Crystal; Space group; Case; Functional; Remark; Net p spin on the atom (in its PAW sphere) [electrons]
bixbyite In2O3; Ia-3; Mg on In's site, charge 0, spin 1/2, on the In site with 6 O at a mean 2.19 Å, about C2 symmetry, nucleus: O with 1 Mg at 2.09 Å and 3 In at 2.22 to 2.49 Å, with the most spin, mean of 2 alike; HSE06; a lower, rearranged state exists; 0.398
ferroelectric orthorhombic hafnium(IV) oxide; -; silicon substitutional on hafnium, charge +1, spin 1/2, about C1 symmetry, nucleus: O with 1 Si at 1.87 Å and 2 Hf at 2.10 to 2.23 Å, 2.23 Å from the atom with the most spin; HSE06; the electron may be partly the host's own; 0.210
wurtzite aluminium nitride; P6₃mc, No. 186; arsenic substitutional on aluminum, charge +1, spin 1/2, about Cs symmetry, nucleus: N with 1 As at 1.92 Å and 3 Al at 1.93 to 1.95 Å, 3.19 Å from the atom with the most spin; HSE06; this charge is never the stable one; 0.049
beta-Ga2O3; C2/m; N on O's site next to a vacancy of Ga, charge -1, spin 1/2, on the Ga site with 4 O at a mean 1.84 Å and the O site with 3 Ga at a mean 1.87 Å, about C1 symmetry, nucleus: N with 1 O at 1.34 Å and 2 Ga at 1.93 to 2.12 Å, part of the defect and with the most spin; HSE06; this charge is never the stable one; 0.442
sinoite (disilicon dinitride oxide); -; aluminum-hydrogen pair (Al_Si–Hᵢ), charge +1, spin 1/2, about C1 symmetry, nucleus: O with 2 Si at 1.60 to 1.64 Å, 2.64 Å from the atom with the most spin; HSE06; -; 0.027
α-quartz SiO2; P3221; vacancy of O next to a vacancy of Si, charge +1, spin 1/2, about C1 symmetry, nucleus: O with 2 Si at 1.59 to 1.64 Å, 3.52 Å from the atom with the most spin; HSE06; this charge is never the stable one; 0.031
sapphire (aluminum(III) oxide); -; vacancy-hydrogen pair (V_O–Hᵢ), charge 0, spin 1/2, about C1 symmetry, nucleus: O with 4 Al at 1.85 to 1.96 Å, 1.87 Å from the atom with the most spin; HSE06; this charge is never the stable one; 0.015
beta-trisilicon tetranitride; -; silicon vacancy, charge -1, spin 1/2, about C1 symmetry, nucleus: N with 3 Si at 1.74 to 1.75 Å, 2.59 Å from the atom with the most spin; HSE06; -; 0.066
monoclinic zirconium(IV) oxide; P2₁/c, No. 14; aluminum substitutional on zirconium, charge 0, spin 1/2, about C1 symmetry, nucleus: O with 1 Al at 2.11 Å and 2 Zr at 2.32 to 2.34 Å, with the most spin; HSE06; a lower, rearranged state exists; 0.703
InGaZnO4; P2/m; Sn on Ga's site next to a vacancy of Ga, Ga and Zn ordered in rows, charge -1, spin 1/2, about C1 symmetry, nucleus: O with 1 Ga at 1.88 Å and 1 Zn at 1.99 Å, with the most spin; HSE06; this charge is never the stable one; 0.662
A-lanthanum sesquioxide; -; nitrogen-vacancy pair (N_O–V_La), charge +1, spin 1/2, on the O site with 4 La at a mean 2.39 Å, about C1 symmetry, nucleus: O with 1 N at 1.36 Å and 3 La at 2.59 to 2.67 Å, 1.36 Å from the atom with the most spin; HSE06; -; 0.121
hexagonal gallium mononitride; -; magnesium-vacancy pair (Mg_Ga–V_Ga), charge -1, spin 3/2, about C1 symmetry, nucleus: N with 2 Ga at 1.89 Å and 1 Mg at 2.01 Å, with the most spin; HSE06; -; 0.534
4H-carborundum; -; boron-oxygen pair (B_C–Oᵢ), 4H polytype, charge 0, spin 1/2, on the hexagonal site of C, about Cs symmetry, nucleus: O with 1 B at 1.40 Å and 2 Si at 1.63 to 1.85 Å, part of the defect, 1.4 Å from the atom with the most spin; HSE06; this charge is never the stable one; 0.063
wurtzite zinc monoxide; P6₃mc, No. 186; magnesium-vacancy pair (Mg_Zn–V_Zn), charge +1, spin 3/2, about Cs symmetry, nucleus: O with 3 Zn at 2.01 to 2.02 Å, 3.63 Å from the atom with the most spin; HSE06; -; 0.670
ordered Hf₀.₅Zr₀.₅O₂; Pc, No. 7; vacancy-hydrogen pair (V_O–Hᵢ), polar orthorhombic phase, Hf and Zr in alternate (001) planes, charge -2, spin 1/2, on the O site with 1 Hf and 2 Zr at a mean 2.11 Å, about C1 symmetry, nucleus: O with 1 Hf at 2.09 Å and 2 Zr at 2.10 to 2.13 Å, 3.59 Å from the atom with the most spin; HSE06; -; 0.014